Computed values

SrCa2Ir (Cmcm), (001) surface, 9.2 Å film
functional: PET-MAD-S 1.6 (machine-learned potential)
E_surf: 0.54 J m⁻²